Computed values

Compound, Case, Theory, Result
third transition state for Si–Ge bond cleavage in SiF3-Ge(SiH3)3 (SiGe cluster model) by HF in water, "3 further explicit waters, etchant at 1 mol/L, associative path; at this point: Si-O forms and H transfer", B3LYP-D4/C-PCM, d(Si–Ge) for the bond to the leaving group 4.209 Å; imaginary-mode frequency νi (magnitude) 774 cm-1; Si-O distance (forming bond) 2.039 Å; angle of the bond being formed to the leaving-group bond 89 deg
"the first intermediate in the aqueous cleavage of the Si-Ge bond of SiH-Ge at a corner of a ten-atom cage cut from silicon and capped with H, as on a (111) face, with Si elsewhere (a cluster model of SiGe) by F⁻", "3 further explicit waters, etchant at 1 mol/L, associative path; at this point: adduct", B3LYP-D4/C-PCM, d(Si–Ge) for the bond to the leaving group 2.576 Å; internuclear separation R(Si–F) of the new bond 1.884 Å; bond angle between the newly attached and departing groups 176 deg
first intermediate in the aqueous cleavage of the Si-Ge bond of SiH2(GeH3)-GeH3 (a cluster model of SiGe) by F⁻, "6 further explicit waters, etchant at 1 mol/L, associative path; at this point: adduct", B3LYP-D4/C-PCM, d(Si–Ge) for the bond to the leaving group 2.393 Å; internuclear separation R(Si–F) of the new bond 1.928 Å; bond angle between the newly attached and departing groups 90 deg
the third transition state in the aqueous cleavage of the Si-Ge bond of Si(GeH3)(OH)2-GeH3 (a cluster model of SiGe) by F⁻, "6 further explicit waters, etchant at 1 mol/L, associative path; at this point: H transfer", B3LYP-D4/C-PCM, d(Si–Ge) for the bond to the leaving group 4.151 Å; imaginary-mode frequency νi (magnitude) 1213 cm-1
earliest intermediate in the cleavage of the Si-Ge bond joining SiH2(OH) to GeH3 (a SiGe cluster model) by aqueous HF2⁻ accompanied by NH4⁺, "3 further explicit waters, etchant at 1 mol/L, its parts already together, associative path; at this point: adduct", B3LYP-D4/C-PCM, d(Si–Ge) for the bond to the leaving group 2.390 Å; internuclear separation R(Si–F) of the new bond 2.048 Å; bond angle between the newly attached and departing groups 84 deg
the first transition state in the aqueous cleavage of the Si-Ge bond of Si(GeH3)(OH)2-GeH3 (a cluster model of SiGe) by F⁻, "1 further explicit water, etchant at 1 mol/L, associative path; at this point: Si-F forms", B3LYP-D4/C-PCM, d(Si–Ge) for the bond to the leaving group 2.391 Å; imaginary-mode frequency νi (magnitude) 89 cm-1; Si-F distance (forming bond) 2.405 Å; angle of the bond being formed to the leaving-group bond 77 deg
the second transition state in the aqueous cleavage of the Si-Ge bond of Si(OH)2F-GeH3 (a cluster model of SiGe) by HF, "3 further explicit waters, etchant at 1 mol/L, associative path; at this point: Si-Ge breaks", B3LYP-D4/C-PCM, d(Si–Ge) for the bond to the leaving group 3.261 Å; imaginary-mode frequency νi (magnitude) 107 cm-1
second transition state of Si-Ge bond breaking during aqueous etching of SiGe with HF (modeled by the SiH2(GeH3)-GeH3 cluster), "4 further explicit waters, etchant at 1 mol/L, associative path; at this point: Si-Ge breaks", B3LYP-D4/C-PCM, d(Si–Ge) for the bond to the leaving group 2.876 Å; imaginary-mode frequency νi (magnitude) 82 cm-1